Computed values

Task: estimate the BEEF-vdW result for La8P4SeS2 (space group #12).
Answer: density of states within about 0.4 eV of the Fermi level 0.637 states/eV per atom and energy of mixing from La8P4S3 and La8P4Se3 in the C2/m structure -1.030 meV/atom

Q: What does r2SCAN+rVV10 give for a neutral Rh vacancy (site 2 of 3) in La2MnRh4Ge3 (space group P-4m2) (30-atom cell) (remark: not the ground state)?
A: The density of states within about 0.4 eV of the Fermi level is 0.575 states/eV per atom, the spin polarisation near the Fermi level is -4.48 %, the net spin moment of the cell is 12.26 μB and the largest spin moment on one atom is 4.031 μB.

Q: What does DFT (r2SCAN) give for a substitutional Cr impurity at the Mn site in Heusler GaIr2Mn (1 in 8)?
A: The density of states within about 0.4 eV of the Fermi level is 0.446 states/eV per atom, the spin polarisation near the Fermi level is 83.14 %, the net spin moment of the cell is 31.81 μB and the largest spin moment on one atom is 3.787 μB.

Task: estimate the DFT (r2SCAN) result for neutral Mg on the Al site in AlIr5Mg2B2 (space group #127) (40-atom cell).
Answer: density of states within about 0.4 eV of the Fermi level 0.296 states/eV per atom

Q: What does HSE12 give for a substitutional Pb impurity at the Al site in Al2AuCa (space group #63) (1 in 16)?
A: The density of states within about 0.4 eV of the Fermi level is 0.231 states/eV per atom.

Task: estimate the DFT-LDA result for a neutral Ti-on-Si antisite (7-fold site) in TiCoNi2Si2 (space group P21/m) (24-atom cell).
Answer: density of states within about 0.4 eV of the Fermi level 0.659 states/eV per atom

Task: estimate the DFT (r2SCAN) result for a substitutional Zn impurity at the In site in In3Rh2Sc3 (space group #189) (1 in 9).
Answer: density of states within about 0.4 eV of the Fermi level 0.585 states/eV per atom

Task: estimate the DFT (r2SCAN) result for a neutral interstitial He atom in Pt4Sr2Si3 (space group #5) (36-atom cell).
Answer: density of states within about 0.4 eV of the Fermi level 0.477 states/eV per atom

Q: What does r2SCAN+SOC give for W substituting for Zr in ZrNi2Si2 (space group I4/mmm) (1 in 5)?
A: The density of states within about 0.4 eV of the Fermi level is 0.542 states/eV per atom.

Q: What does optB88-vdW give for a neutral missing Ta atom in a sheet of AgNbTaS4 (28-atom cell)?
A: The density of states within about 0.4 eV of the Fermi level is 0.428 states/eV per atom.

Task: estimate the WC result for Zr3N2 (space group R-3c).
Answer: density of states within about 0.4 eV of the Fermi level 0.499 states/eV per atom

Task: estimate the DFT (PBEsol) result for a substitutional Mn impurity at the Si site (site 1 of 3) in Fe11Si5 (space group #221) (1 in 10).
Answer: density of states within about 0.4 eV of the Fermi level 0.834 states/eV per atom, spin polarisation near the Fermi level 41.33 %, net spin moment of the cell 27.51 μB and largest spin moment on one atom 2.533 μB

Task: estimate the DFT (r2SCAN) result for a neutral H interstitial in Nb2WMoSi8 (space group Cmm2) (36-atom cell).
Answer: density of states within about 0.4 eV of the Fermi level 0.239 states/eV per atom

Q: What does vdW-DF2 give for a substitutional Cd impurity at the Nb site (site 3 of 3) in Nb7BaO9 (space group #123) (14.3% Cd)?
A: The density of states within about 0.4 eV of the Fermi level is 0.373 states/eV per atom.

Q: What does DFT (r2SCAN) give for N substituting for C (next to 5 Ti and 1 V) in Ti2VC3 (space group I4/mmm) (6.67% N)?
A: The density of states within about 0.4 eV of the Fermi level is 0.366 states/eV per atom.

Task: estimate the r2SCAN+SOC result for a substitutional Cd impurity at the Al site (site 3 of 5) in Al12Ga3Zn (space group #123) (1 in 24).
Answer: density of states within about 0.4 eV of the Fermi level 0.337 states/eV per atom